Calculated properties

reaction [Mn(H2O)6]³⁺ + C5H7O2⁻ ⇌ [Mn(C5H7O2)(H2O)4]²⁺ + 2 H2O in aqueous solution, ligand, in any protonation state: acetylacetonate | ωB97M-V/SMD//B3LYP-D4 with no outer waters (remark: this method missed its lab check; the method's mean absolute error on like measurements is 9.3 log units) | log₁₀ K_bind (25 °C): 33.0 | standard free energy of reaction (ΔG°_r, 25 °C): -188.6 kJ/mol
4H-carborundum, nearest-neighbor Sc_{Si}–Cl_{C} pair, 4H polytype, charge +1, spin 1/2, on the quasi-cubic site of C and the quasi-cubic site of Si, about Cs symmetry, nucleus: Si with 3 C at 1.83 to 1.84 Å, 1 Cl at 2.53 Å and 2 Si at 2.60 to 2.61 Å, with the most spin | DD-PBE0 on HSE06 geometries (remark: the isotropic part lacks core polarization) | isotropic hyperfine constant a(²⁹Si): -119 MHz | axial component b of the ²⁹Si hyperfine tensor (A∥ = a + 2b): -50.4 MHz
Ge-Ge bond cleavage by HF in the germanium cluster model Ge(GeH3)(OH)2-GeH3 in water, 6 additional explicit water molecules, 1 M etchant, associative mechanism | PBE0-D3(BJ)/SMD//B3LYP-D4 (remark: this method missed its lab check) | G(reactant complex) − G(separated reactants) at 25 °C: 12.6 kJ/mol | relative Gibbs energy of TS1 (Ge-F formation, 25 °C, separated reactants taken as zero): 64.6 kJ/mol | ΔG(INT1, adduct) at 25 °C relative to separated reactants: 52.8 kJ/mol | G(TS2) − G(separated reactants) for the Ge–Ge bond-breaking step at 25 °C: 126.2 kJ/mol | ΔG(separated reactants → Int2) at 25 °C, with the bond cleaved and a new substituent on the central atom: 118.8 kJ/mol | relative Gibbs energy of the post-reaction complex (25 °C, separated reactants as zero): 15.1 kJ/mol
one adsorbed Pd atom on an Al(111) substrate, unreacted on the surface | r2SCAN+rVV10 (remark: this method missed its lab check) | Eb = E_slab + E_atom − E_slab+atom: 4.59 eV
a-SiO2 with an areal fluorine density of 4.1×10¹⁴ cm⁻², etch step (*O)SiF3 + F(g) → *O• + SiF4(g) (F• breaking the last Si-O back bond, from the Si side; once the site has reacted with 1 HF), four-coordinate silicon site, initial bond distances 1.56, 1.56 and 1.57 Å to fluorine and 1.60 Å to oxygen, 1.45 nm² cell | HSE06-D3(BJ)//r2SCAN+rVV10 with a CCSD(T) cluster correction (remark: not checked against measurements; one patch of a glass that a learned potential made; one site of one small amorphous model; the surface is metastable, as it has a lower form) | adsorption energy before reaction (negative if bound): 0.17 eV | overall reaction energy, separated reactants to separated products: -0.49 eV | reaction energy from the separated reactants to the adsorbed products, before desorption: -0.74 eV | ΔE_des of the gaseous product: 0.25 eV
parallel bilayer of Bi2SeTe2 with its upper layer shifted 5/12 of the cell's long diagonal from AbCaB BcAbC stacking, sites lettered from the bottom, anions in capitals, AbCaB CaBcA is at 1/3 | r2SCAN+rVV10 (remark: not checked against measurements) | energy relative to AbCaB CaBcA stacking: 17.85 meV per unit cell | vdW gap d_vdW (atomic plane to atomic plane): 3.225 Å
0.25 ML O(hcp)/Ru(0001)-(2×2), C atom (bonded to 2 H, N and C; C-N 1.47 Å, C-C 1.52 Å; one of 2 alike) of intact adsorbed SiH2(NEt2)2, adsorbed at an areal density of 0.57/nm² | PBEsol ΔSCF on r2SCAN+rVV10 geometries (remark: not checked against measurements; partly dissociated, with a bond stretched by over 18%; at best metastable, as a reacted form is lower; a bond of the surface opens) | core-level C 1s binding-energy shift (relative to C bonded to 2 H, N and C in gaseous SiH2(NEt2)2, after adding the adsorbate-free surface's work function): -0.45 eV
amorphous In-Ga-Zn oxide (In:Ga:Zn = 1:1:2), O atom (bonded to 2 In and 1 Ga at 1.86 to 2.09 Å), defect-free, quenched sample 8 | r²SCAN (remark: such values missed their lab check; a learned potential made the glass) | electric quadrupole coupling constant C_Q of the O-17 nucleus: 5.54 MHz | EFG asymmetry parameter η: 0.35
hexagonal ZnO (P63mc) with V substituting for 6.25% of the Zn atoms (2.6×10²¹ cm⁻³), neutral dopants in a periodic supercell, undoped r2SCAN lattice parameters | r²SCAN (remark: not checked against measurements) | mean lattice strain Δa/a on cell relaxation: 0.393 % | c-axis strain εc for an unconstrained cell: 0.322 % | linear strain transverse to c on releasing the cell constraint: 0.428 % | dopant lattice expansion coefficient β = (Δa/a)/N: 1.48 Å^3 | calculated band gap change due to dopant-induced lattice strain alone: -0.016 eV
copper in No. 225, cleavage along a (100) plane doped with Zn at Cu sites, Γ_Zn = 3.92 nm⁻² (1 per 4 primitive 2D cells), cell charge q = 0, cleaved between atomic planes spaced by 1.79 Å | PBEsol on rescaled r2SCAN geometries (remark: not checked against measurements) | ideal work of separation to form two relaxed surfaces: 3.46 J/m²
Se-substituted AlAs (F-43m, 3.12% Se occupancy on the As site, 6.8×10²⁰ cm⁻³), non-SOC calculation, ordered array of neutral impurities, host at its undoped r2SCAN lattice constants | LAK on r2SCAN geometries (remark: not checked against measurements) | number of free electrons per dopant atom: 1
amorphous In-Ga-O with In:Ga = 2:1, O atom (bonded to 1 In and 2 Ga; 3.16 Å from the defect) at an O vacancy (charge +2; the missing O was bonded to 2 In and 1 Ga; nearest metals Ga at 2.1 Å, In at 2.3 Å, In at 2.4 Å, In at 3.4 Å and In at 3.6 Å) | r²SCAN (remark: not checked against measurements; a learned potential made the glass; without the cell's charged background, about 0.2 eV higher per unit of positive charge; with the core hole its sign may differ) | O 1s binding energy shift in the initial-state approximation, relative to the O mean in the pristine film: 0.53 eV | initial-state ΔBE(O 1s) vs. the same atom without the defect: 0.10 eV
zinc-blende GaAs in F-43m, Pt on Ga's site, charge 0, spin 3/2, about Td symmetry, nucleus: Ga with 4 As at 2.45 Å, 6.94 Å from the atom with the most spin, mean of 12 alike | HSE (remark: the ground state is unsure; the isotropic part lacks core polarization) | principal value of A(⁶⁹Ga) closest to zero: -2.35 MHz | intermediate-magnitude principal value of the ⁶⁹Ga hyperfine tensor: -2.47 MHz | largest-magnitude principal value of the ⁶⁹Ga hyperfine tensor: -2.58 MHz
Si-N cleavage reaction in silicon nitride wet etching by aqueous H2F3⁻ (model cluster SiH(OH)2-NHSiH3), 3 additional explicit water molecules, 1 M etchant, associative mechanism | ωB97M-V/C-PCM//B3LYP-D4 (remark: this method missed its lab check; ωB97M-V's Si-N barriers are far below those from measured etch rates) | effective activation Gibbs energy at 25 °C (maximum rise above the lowest preceding minimum, reactants included): 53.3 kJ/mol | log10 of the pseudo-first-order Eyring rate constant per bond in s⁻¹ at 25 °C and 1 mol/L etchant: 3.5
dissociation of adsorbed SiH into adsorbed H and Si on Rh(100) | harmonic transition-state theory on optB88-vdW//rev-vdW-DF2 (remark: the same calculation in rev-vdW-DF2 missed its lab check on barriers; the saddle is mainly another motion than the bond's breaking) | 200 °C forward rate constant, log10(k/s⁻¹): 7.3 | 300 °C forward rate constant, log10(k/s⁻¹): 8.3 | 400 °C forward rate constant, log10(k/s⁻¹): 9.1 | log10 of the reverse rate constant in s⁻¹ at 300 °C, per site at unit coverages: 6.3
acetylacetone (enol) adsorbed on AlN(10-10), with one OH on each top Al and one H on each top N, adsorbed as the whole molecule, 1.08 per square nanometre | RPBE-D3//r2SCAN+rVV10 (remark: not checked against measurements; the surface is metastable, as it has a lower form) | adsorption energy (negative if bound): -0.56 eV
Si0.5Ge0.5(100) with OH and H coadsorbed at the Si and Ge sites, respectively, of every dimer, on alternate sides of the row, surface O atom (bonded to H, and to Al of the adsorbate; accepting an H bond from O; 0.6 Å above the adsorbate-free surface's top heavy atom) beside reacted AlMe3 (split into C2H7AlO (with OH from the slab, with no bond to the surface) and CH3 (on Si)), adsorbed at an areal density of 0.82/nm² | PBEsol ΔSCF on r2SCAN+rVV10 geometries (remark: its lab check passed, but had no case like this; one random arrangement of the alloy; other products may be lower) | binding energy Eb of the oxygen 1s level with respect to the vacuum level of the surface without adsorbates (calibrated to one measured line): 536.30 eV
amorphous In-Ga-Zn oxide (In:Ga:Zn = 2:3:1), O atom (bonded to 4 Ga; 2.67 Å from the defect) at an O vacancy holding one H (charge +1; as H on metal; the missing O was bonded to 1 In, 2 Ga and 1 Zn; nearest metals Ga at 2.0 Å, Zn at 2.1 Å, In at 2.3 Å, Ga at 2.4 Å and Ga at 3.4 Å) | r²SCAN (remark: not checked against measurements; a learned potential made the glass; includes a lasting rearrangement of the glass; without the cell's charged background, about 0.2 eV higher per unit of positive charge; with the core hole its sign may differ) | O 1s binding energy shift in the initial-state approximation, relative to the O mean in the pristine film: 0.38 eV | initial-state ΔBE(O 1s) vs. the same atom without the defect: 0.22 eV
free-standing (011) slab of polar orthorhombic (Pca21) ZrO2 with 8 cation layers, P along [001], double-sided H2O adsorption (4 per face) with 1 H⁺ removed at P+ and re-adsorbed at P−, all per 38 Å² cell | LDA on r2SCAN+rVV10 geometries (remark: not checked against measurements; the bare film is only metastable) | total adsorption energy E_ads of H2O per cell, referenced to the clean film (negative = exothermic): -13.125 eV
NiAl3 in No. 62, nearest-neighbor Va_{Al}–O_{i} pair, V_Al on the 4c site | r²SCAN (remark: not checked against measurements; a lower pair with a displaced host atom isn't counted) | formation energy above that of the most favorable O site, at the Al-rich extreme where the formation energy of a native defect falls to zero: 2.53 eV | formation energy above that of the most favorable O site, at the Ni-rich extreme where the formation energy of a native defect falls to zero: 0.95 eV | formation energy relative to the most stable O site, at the midpoint of the chemical potential range: 1.28 eV
O in-diffusion at the N-terminated ε-TaN(10-11) surface, 1.2 × 10¹⁴ O atoms/cm², from the preferred adsorption site to the preferred site up to 2.15 Å below the surface | RPBE + harmonic transition-state theory on rescaled rev-vdW-DF2 geometries and vibrations (remark: not checked against measurements) | common logarithm of the first-order rate constant (s⁻¹) at 200 °C: -17.0 | common logarithm of the first-order rate constant (s⁻¹) at 300 °C: -11.8 | common logarithm of the first-order rate constant (s⁻¹) at 400 °C: -8.2
SiH3SiHSiH3 on Ni-terminated δ-Ni2Si(100) (b < a < c setting) with 2.9 CH2CHCH2 nm⁻² preadsorbed, supercell area of 1.05 nm² | rev-vdW-DF2 (remark: this method missed its lab check on clean surfaces; the layer rearranges into a higher form than its reference, and a lower one may exist; an adsorbate has partly split; an adsorbed state may be short-lived) | reaction energy of formation from gaseous SiH4 and gaseous H2: -1.79 eV
wurtzite gallium mononitride in No. 186, nearest-neighbor Sc_{Ga}–Ca_{Ga} pair, charge 0, spin 1/2, about C1 symmetry, nucleus: Ga with 4 N at 1.92 to 1.99 Å, 1.99 Å from the atom with the most spin | HSE | ⁶⁹Ga quadrupole coupling constant: 26.6 MHz | EFG asymmetry parameter η: 0.33 | spin density integrated over the atom's Voronoi cell: -0.005 electrons | l = 0 projected spin population in the atom's PAW sphere: -0.005 electrons | p-orbital spin population in the atom's PAW sphere: -0.011 electrons | d-projected spin magnetization within the atom's PAW sphere: 0.009 electrons
hydrolysis of the Al–P bond in the AlP cluster model Al(OH)2(H2O)-PH2 by H2O in aqueous solution, 3 extra explicit H2O, pure water, hydrolysis reaction | LC-ωPBE-D3(BJ)/SMD//B3LYP-D4 (remark: this method missed its lab check; includes the metal's uptake of water; the metal may hold too few waters) | G(reactant complex) − G(separated reactants) at 25 °C: -16.2 kJ/mol | transition-state Gibbs energy measured from the separated reactants, for breaking of the Al-P bond and transfer of H, 25 °C: 40.8 kJ/mol | relative Gibbs energy of the post-reaction complex (25 °C, separated reactants as zero): -82.1 kJ/mol